Calculated properties

At the vdW-DF-cx level, a neutral barium vacancy (site 1 of 2) in Ba3 Mo1 O9 Y2 [P-3m1] (30-atom cell, from the pure elements) (remark: doubtful: it includes the strain energy of another functional's geometry) shows a formation energy E_f of 9.3 eV.
At the HSE06 level, a neutral copper vacancy (site 3 of 3) in Al6 Cu3 Ni1 [P3m1] (30-atom cell, from the pure elements) (remark: doubtful: it includes the strain energy of another functional's geometry) shows a formation energy E_f of 0.7 eV.
At the r2SCAN level, a neutral titanium-on-tantalum antisite (6-fold site) in Si4 Ta3 Ti3 [C2] (30-atom cell, from the pure elements) shows a formation energy E_f of -0.3 eV.
At the LDA level, a neutral selenium-on-sulfur antisite in ordered PbS0.5Se0.5 [P4/mmm] (32-atom cell, from the pure elements) shows a formation energy E_f of 0.2 eV.
According to AM05, a neutral strontium vacancy in Co1 N1 Pt1 Sr2 [P4/mmm] (30-atom cell, from the pure elements) (remark: doubtful: it includes the strain energy of another functional's geometry) has a formation energy E_f of 3.9 eV.
At the MACE-MPA-0 (machine-learned potential) level, a neutral boron interstitial in B1 Mg1 [R-3m] (52-atom cell, B-rich) shows a formation energy E_f of 1.4 eV.
According to r2SCAN+rVV10+SOC, a neutral indium-on-gallium antisite (site 2 of 3) in Al1 Ga3 In4 P8 [Pm] (32-atom cell, from the pure elements) (remark: doubtful: it includes the strain energy of another functional's geometry) has a formation energy E_f of 0.3 eV.
At the MACE-MPA-0 (machine-learned potential) level, a neutral Y vacancy (site 3 of 3) in Y5HfN6 [C2/m] (36-atom cell, from the pure elements) shows a formation energy E_f of 5.0 eV.
According to r2SCAN-L, a neutral Pt vacancy in MoCo4Pt [F-43m] (24-atom cell, from the pure elements) (remark: doubtful: it includes the strain energy of another functional's geometry) has a formation energy E_f of 2.8 eV.
According to r2SCAN+rVV10, a neutral As interstitial in B6P5As [Cm] (24-atom cell, from the pure elements) (remark: doubtful: it includes the strain energy of another functional's geometry) has a formation energy E_f of 9.0 eV.
According to PBEsol, a neutral titanium-on-zinc antisite in B2 TiZn (32-atom cell, Zn-rich) (remark: doubtful) has a formation energy E_f of 1.3 eV.
According to r2SCAN, a neutral cobalt-on-niobium antisite (next to 5 Al, 7 Co and 4 Nb) in Al1 Co1 Nb1 [Amm2] (36-atom cell, from the pure elements) (remark: doubtful) has a formation energy E_f of 0.5 eV.
According to MACE-MPA-0 (machine-learned potential), a neutral germanium vacancy in Ba1 Ge1 Si1 Zn2 [I4mm] (25-atom cell, from the pure elements) has a formation energy E_f of 1.4 eV.
At the PBEsol level, a neutral germanium vacancy (site 1 of 7) in Ge7 Se3 Sn1 Te5 [Pm] (32-atom cell, from the pure elements) shows a formation energy E_f of 0.2 eV.
At the PBEsol level, a neutral Mo-on-Rh antisite in HfZrMoRh [P4mm] (32-atom cell, from the pure elements) shows a formation energy E_f of 1.9 eV.
According to TM, a neutral titanium interstitial in ordered Zr0.5Ti0.5Sb [P2_1] (32-atom cell, from the pure elements) (remark: doubtful: it includes the strain energy of another functional's geometry) has a formation energy E_f of 2.6 eV.
According to HSE06, a neutral tantalum vacancy (13-fold site) in Cr1 Ta3 [P4/mmm] (32-atom cell, Cr-rich) (remark: doubtful: it includes the strain energy of another functional's geometry) has a formation energy E_f of 4.2 eV.
According to PBEsol, a neutral S vacancy (site 2 of 4) in CdS [R3m] (32-atom cell, Cd-rich) has a formation energy E_f of 1.5 eV.
At the PET-OMat-S (machine-learned potential) level, a neutral gallium vacancy (site 2 of 4) in Ga9 Sc2 Ti1 [P4/mmm] (24-atom cell, from the pure elements) shows a formation energy E_f of 0.8 eV.
At the r2SCAN+D3(BJ) level, a neutral selenium vacancy (site 3 of 3) in ordered MoS0.5Se1.5 [P3m1] (24-atom cell, from the pure elements) shows a formation energy E_f of 3.2 eV.
According to r2SCAN+D3(BJ), the neutral oxygen interstitial in Ga1 In2 Sb3 [P2_1] (24-atom cell, from the pure elements) (remark: doubtful: it includes the strain energy of another functional's geometry) has a formation energy E_f of -1.5 eV.
According to r2SCAN+rVV10+SOC, a neutral platinum vacancy in La3 Ni1 Pt2 Zn3 [P-62m] (27-atom cell, from the pure elements) (remark: doubtful: it includes the strain energy of another functional's geometry) has a formation energy E_f of 2.2 eV.
At the optB88-vdW level, a neutral aluminum vacancy (next to 6 Al, 4 Ni and 4 Pt) in Al4 Ni2 Pt1 Ru1 [P4mm] (32-atom cell, from the pure elements) (remark: doubtful: it includes the strain energy of another functional's geometry) shows a formation energy E_f of 1.5 eV.
At the r2SCAN+rVV10 level, a neutral V-on-Co antisite in VCo2Ga3 [P4/mmm] (24-atom cell, from the pure elements) (remark: doubtful) shows a formation energy E_f of 0.2 eV.